Computed values

freestanding ZrO2 membrane with (100) faces and 6 cation layers, derived from the antipolar orthorhombic Pbca polymorph, hkl for a 10.1 × 5.3 × 5.1 Å cell, 2 O_ads (peroxo) per 27 Å² cell per side | LDA on r2SCAN+rVV10 geometries (remark: not checked against measurements) | surface formation energy (mean of both faces, relative to the crystal and free O2 at 0 K) 1.68 J/m^2 | energy with respect to the bulk monoclinic (P21/c) phase and isolated O2 at 0 K 494.5 meV per cation | total energy of the corresponding bulk phase relative to the bulk m-phase (P21/c) 26.4 meV per cation | oxygen adsorption energy E_ads per adatom in the peroxo configuration, with respect to the clean film and O2 (exothermic if negative) -0.224 eV | size of the vacuum-level shift from one face to the other 0.00 eV